Calculated properties

In_Si near the a-SiO2/a-InGaZnO4 interface, z = 1.4 Å into a-SiO2 (z = 0 at interface 1), bonding neighbors: 4 O by HSE06 (remark: one site in one model; this method missed its lab check) -> disproportionation energy U_eff for 2 D^q → D^(q+1) + D^(q−1), q = 0 0.31 eV
In-Ga-O in the amorphous phase (In:Ga at. ratio 1:2), H atom (neighbours Ga at 1.68 Å (which has 4 O), In at 1.92 Å (5 O); nearest O at 2.38 and 2.49 Å; H at 2.04 Å) at an O vacancy holding two H (charge 0; as two H on metals; the missing O was bonded to 1 In and 2 Ga; nearest metals Ga at 2.0 Å, Ga at 2.2 Å, In at 2.3 Å, Ga at 2.8 Å and Ga at 3.5 Å) by r²SCAN (remark: such values missed their lab check, which had only other elements; a learned potential made the glass) -> ²H quadrupole coupling C_Q (eQV_zz/h) 0.071 MHz, electric field gradient asymmetry parameter 0.20
extra Sn atom in porous organosilicate dielectric (SiCOH) with 2 CH3 : 3 Si, charge state +2, E_F at midgap, averaged over the lowest-energy site of each cell by r2SCAN+rVV10 on r2SCAN geometries (remark: not checked against measurements; the glass is a bond-switching model) -> solution energy referenced to bulk Sn 3.83 eV, solution energy relative to a free Sn atom 0.44 eV
In-Zn-O in the amorphous phase (In:Zn at. ratio 1:3), Zn atom (with a share of the trapped electrons; neighbours O at 2.06 and 2.08 Å; H at 1.60 Å; nearest metal Zn at 2.61 Å; 1.48 Å from the defect) at an O vacancy with one H 2.5 Å away (charge -1; as H on metal; the missing O was bonded to 1 In and 3 Zn; the metals nearest to the vacant site are Zn at 1.5 Å, Zn at 1.7 Å, In at 2.1 Å, Zn at 2.1 Å and Zn at 3.1 Å) by HSE06 on r2SCAN geometries (remark: such values missed their lab check; a learned potential made the glass; it may ionize in a larger cell; metals trap two of the electrons, and in HSE06 such forms are almost never as stable as charge +1; the sign means little, as η is near 1) -> ⁶⁷Zn NMR quadrupolar coupling parameter C_Q 19.1 MHz, electric field gradient asymmetry parameter 0.99
corundum (Al2O3), N dopant on an O site, M_tot = 1 μ_B at q = +2, M_tot = 0 μ_B at q = +1 by HISS (remark: the spin is unsure; this method missed its lab check) -> double donor level (+2/+1) above E_v 1.76 eV, double donor level (+2/+1) below E_c 7.69 eV
H-terminated Si(100)-(2×1) (one H per dimer atom), band of the antisymmetric N-C stretch of CH3 bonded to N (2 modes per cell) at the reacting site after the step Si-H* + HfCp(NMe2)3 → Si-Hf(C5H5)(NMe2)2* + HNMe2, in-plane cell area of 1.2 nm² by r2SCAN+rVV10 (remark: the product may have lower forms) -> ω_harm (lowest mode of the band) 1162 1/cm, highest harmonic frequency in the band 1179 1/cm
phosphorus incorporated on the aluminum sublattice at the Σ5 (210) symmetric tilt grain boundary about [001] in CsCl-type NiAl, solute coverage of 1.36 nm⁻² by r²SCAN -> shortest P–Ni interatomic distance 2.25 Å, shortest P–Al interatomic distance 2.77 Å, q_Bader(P solute) -0.60 e, grain boundary expansion relative to the clean boundary, measured along the boundary normal -0.03 Å
amorphous In3GaZn2O8 with an amorphous HfO2 overlayer, Hf atom (bonded to 7 O at 2.03 to 2.22 Å; 2.1 Å from the defect's centre; 6.1 Å into the amorphous HfO2 from the other interface) at an O vacancy (charge +2; 4.4 Å into the amorphous HfO2 from the interface) in a stack by HSE06 (remark: one small model of the interface; includes a wider rearrangement of the stack; atoms move off their sites; the defect has rebonded away from its first site) -> ground-state Hf partial charge from intrinsic atomic orbitals 1.54 e
N2 on CO/Mo(110) at a precoverage of 10.7 CO/nm², in-plane cell area 1.12 nm² by rev-vdW-DF2 (remark: the layer rearranges into a higher form than its reference, and a lower one may exist) -> shortest N–Mo bond length between adsorbate and surface 2.08 Å, length of the N–N bond in the adsorbed state 1.29 Å
Ti2AlC [P63/mmc, No. 194], Re diffusion by exchange with a vacancy, replacing aluminum, with an aluminum-site vacancy as its partner by PBEsol on r2SCAN geometries (remark: not checked against measurements; activation energies built on it missed their lab check) -> migration energy in the (001) plane 0.79 eV, energy of the highest solute–vacancy exchange transition state above the lowest-energy solute–vacancy pair 0.79 eV
InGaZnO4:I (R3m, 2.78% substitution on the O site, [I] = 1.4×10²¹ cm⁻³), crystal with Ga and Zn in separate layers, periodic array of neutral dopants, site beside 1 Ga and 3 Zn, at the undoped r2SCAN lattice, site symmetry m by r²SCAN (remark: not checked against measurements; the cell's shape limits the site symmetry) -> average first-shell distance around iodine 2.553 Å, minimum nearest-neighbor bond length d_min of I 2.537 Å, largest first-shell I–neighbor separation 2.597 Å, I off-centering distance 0.36 Å, average nearest-neighbor distance of the replaced atom in the undoped crystal 1.988 Å
Ga vacancy near the interface between HfO2 and GaN(0001), 6.1-Å depth in GaN relative to interface 1, (0001) (Ga-polar) GaN face adjoining HfO2, bonded to 4 N atoms by HISS (remark: one site in one model; the same calculation in HSE06 missed its lab check) -> 0/-1 trap level above the GaN valence band edge 1.81 eV
clean monoclinic HfO2(-111) surface, one impact of a neutral 50 eV Kr atom, θ_i = 0°, aimed at a spot 0.1 Å from the highest-lying Hf atom, trajectory line 1.69 Å from O lying at the top and 0.10 Å from Hf lying 0.9 Å below the top, T = 0 K, depth counted down from the host's highest atom, negative above it by r2SCAN molecular dynamics (remark: one trajectory, not a mean) -> E_kin of the projectile at 40.2 fs 4.96 eV, E_kin of the projectile at 55.8 fs 8.76 eV, E_kin of the projectile at 70.2 fs 9.08 eV, E_kin of the projectile at 83.5 fs 9.08 eV
bare Al(111) slab, Cl atom (in Cl4Ta; bonded to Ta; one of 2 alike) of the adsorbed product of the step TaCl5 → TaCl4* + Cl*, at a coverage of 0.91/nm² by r2SCAN ΔSCF on r2SCAN+rVV10 geometries (remark: its lab check passed, but had no case like this; the product may have lower forms) -> binding energy of the Cl 2p3/2 photoemission line (zero at the Fermi level, calibrated using one measured line) 198.43 eV
the gas-phase dissociation YCp2(SiH3)⁺ (rearranged) → YCp(SiH3) + Cp⁺ by ωB97M-V//ωB97X-D3(BJ) (remark: not checked against measurements) -> energy change on dissociation at 0 K 6.13 eV
a shorted capacitor of polar (Pca21) HfO2 (001) between Ti-ended TiN(111) electrodes, 8 cation planes thick, rock-salt TiN strained to fit the film, abrupt single-domain model, polarization counted from cubic fluorite, with 1/2 F added for each outermost cation at its top interface, polarized toward the top interface by TASK on r2SCAN+rVV10 geometries (remark: not checked against measurements) -> change in electron barrier height at the top interface relative to the stoichiometric interface -0.55 eV